- Cd2SeTe in R3m, -2% uniaxial strain along [0001]: bond-order (force field) atomic volume 30.3 Å^3/atom
- Ta3Cu in Pm-3n, No. 223: PET-OMAD-S (machine-learned potential) (remark: without LO-TO splitting) highest phonon wavenumber at q = 0 (without LO–TO splitting) 234 cm-1
- B2Al4AsSb5 in P3m1: PBEsol polycrystalline shear modulus in the Voigt-Reuss-Hill approximation 35.23 GPa, Young's modulus E in the Hill approximation 89.47 GPa, C11 109.3 GPa, C12 40.55 GPa, C13 35.07 GPa, C33 146.4 GPa
- lithium niobate-type zinc metagermanate, applied [1-100]–[11-20] shear of +3.6%: r2SCAN total (electronic + ionic) dielectric constant 18.1
- SrCdBiF in P4/nmm, No. 129, under uniaxial strain of -2% in the [110] direction: r²SCAN+D3(BJ)-ATM atomic volume 24.1 Å^3/atom
- SrCaMgS3 in C2/c, No. 15: evGW@r²SCAN computed direct band gap 5.033 eV
- Sr2ScO3Cl in P4/nmm, No. 129, +3% [110] uniaxial strain, lateral dimensions fixed: HSE06 computed direct band gap 5.574 eV
- zinc-blende beryllium telluride, under uniaxial strain of +0.5% in the [001] direction: HSE06 computed direct band gap 4.484 eV [experiment: unstrained BeTe (F-43m): smallest direct gap = 4.2 eV]
- CoCuPd8 in Cmmm, No. 65, at a pressure of 6 GPa: SevenNet-0 (machine-learned potential) lowest zone-centre optic mode frequency (negative when imaginary) 84.92 cm-1
- Pt2SeS in Fmmm, -0.75% uniaxial strain along [100]: HSE06 atomic volume 20.0 Å^3/atom
- ScCu4In in F-43m: PET-OMAD-S (machine-learned potential) atomic volume 14.1 Å^3/atom
- GaAl2P3 in P31m: TPSS (remark: doubtful: it includes the strain energy of another functional's geometry) E_f -0.57 eV atom⁻¹